Computed values

1. Sr2LaNbN4 (#31), absolute temperature 600 K: r2SCAN frequency below which heat is carried in 100 nm grains (50%) 56 cm-1, frequency below which heat is carried in 100 nm grains (90%) 150 cm-1
2. Li2CaGeO4 (lithium calcium germanate) (#121), absolute temperature 600 K: r2SCAN frequency below which heat is carried in 100 nm grains (50%) 113 cm-1, frequency below which heat is carried in 100 nm grains (90%) 367 cm-1
3. Nd2NiO4 (#138), absolute temperature 300 K: r2SCAN+U frequency below which heat is carried in 100 nm grains (50%) 71 cm-1, frequency below which heat is carried in 100 nm grains (90%) 288 cm-1
4. Y2MnS4 (#227), absolute temperature 300 K: r2SCAN frequency below which heat is carried in 100 nm grains (50%) 59 cm-1, frequency below which heat is carried in 100 nm grains (90%) 158 cm-1
5. SrCaP2 (P-62m), at 300 K: r2SCAN+rVV10 frequency below which heat is carried in 100 nm grains (50%) 85 cm-1, frequency below which heat is carried in 100 nm grains (90%) 189 cm-1
6. MgInAlSe4 (#82), absolute temperature 600 K: r2SCAN+rVV10 frequency below which heat is carried in 100 nm grains (50%) 40 cm-1, frequency below which heat is carried in 100 nm grains (90%) 87 cm-1
7. LiZn(CO3)(OH) (#31), absolute temperature 300 K: r2SCAN frequency below which heat is carried in 100 nm grains (50%) 71 cm-1, frequency below which heat is carried in 100 nm grains (90%) 165 cm-1
8. Ca2BiGaO6 (#14), absolute temperature 600 K: r2SCAN frequency below which heat is carried in 100 nm grains (50%) 74 cm-1, frequency below which heat is carried in 100 nm grains (90%) 294 cm-1
9. Cu2FeSnS4 (copper iron tin sulphide) (#111), absolute temperature 300 K: r2SCAN frequency below which heat is carried in 100 nm grains (50%) 53 cm-1, frequency below which heat is carried in 100 nm grains (90%) 95 cm-1
10. Sc2GeBr2 (#166), absolute temperature 600 K: r2SCAN+rVV10 frequency below which heat is carried in 100 nm grains (50%) 67 cm-1, frequency below which heat is carried in 100 nm grains (90%) 144 cm-1
11. BeSiAsP (Cc), at 300 K: r2SCAN frequency below which heat is carried in 100 nm grains (50%) 116 cm-1, frequency below which heat is carried in 100 nm grains (90%) 213 cm-1
12. SrCaTe2 (#123), absolute temperature 300 K: r2SCAN+rVV10 frequency below which heat is carried in 100 nm grains (50%) 67 cm-1, frequency below which heat is carried in 100 nm grains (90%) 117 cm-1
13. CaSeO3 (calcium selenite) (#62), absolute temperature 300 K: r2SCAN frequency below which heat is carried in 100 nm grains (50%) 81 cm-1, frequency below which heat is carried in 100 nm grains (90%) 200 cm-1
14. Ag3NbTe2S2 (#35), absolute temperature 300 K: r2SCAN+rVV10 frequency below which heat is carried in 100 nm grains (50%) 26 cm-1, frequency below which heat is carried in 100 nm grains (90%) 52 cm-1
15. Bi3InMo2O12 (#15), absolute temperature 600 K: r2SCAN frequency below which heat is carried in 100 nm grains (50%) 43 cm-1, frequency below which heat is carried in 100 nm grains (90%) 488 cm-1
16. ZnMnWO6 (#102), absolute temperature 600 K: r2SCAN+U frequency below which heat is carried in 100 nm grains (50%) 80 cm-1, frequency below which heat is carried in 100 nm grains (90%) 264 cm-1
17. KPaAs2 (#166), absolute temperature 600 K: r2SCAN+rVV10 frequency below which heat is carried in 100 nm grains (50%) 65 cm-1, frequency below which heat is carried in 100 nm grains (90%) 109 cm-1
18. RhPS4 (P-1), at 300 K: r2SCAN+rVV10 frequency below which heat is carried in 100 nm grains (50%) 74 cm-1, frequency below which heat is carried in 100 nm grains (90%) 169 cm-1
19. NaCa3RuO6 (R-3c), at 300 K: r2SCAN frequency below which heat is carried in 100 nm grains (50%) 97 cm-1, frequency below which heat is carried in 100 nm grains (90%) 255 cm-1
20. Zr2ON2 (#139), absolute temperature 600 K: r2SCAN frequency below which heat is carried in 100 nm grains (50%) 94 cm-1, frequency below which heat is carried in 100 nm grains (90%) 479 cm-1
21. Ca3Lu4O9 (#146), absolute temperature 600 K: r2SCAN frequency below which heat is carried in 100 nm grains (50%) 54 cm-1, frequency below which heat is carried in 100 nm grains (90%) 130 cm-1
22. GaCrSnO6 (P42nm), at 300 K: r2SCAN+U frequency below which heat is carried in 100 nm grains (50%) 106 cm-1, frequency below which heat is carried in 100 nm grains (90%) 263 cm-1
23. SrMnO3 (strontium manganese trioxide) (#221), absolute temperature 300 K: r2SCAN+U frequency below which heat is carried in 100 nm grains (50%) 190 cm-1, frequency below which heat is carried in 100 nm grains (90%) 373 cm-1
24. BaFe2O4 (barium monoferrite) (#36), absolute temperature 600 K: r2SCAN+U frequency below which heat is carried in 100 nm grains (50%) 46 cm-1, frequency below which heat is carried in 100 nm grains (90%) 201 cm-1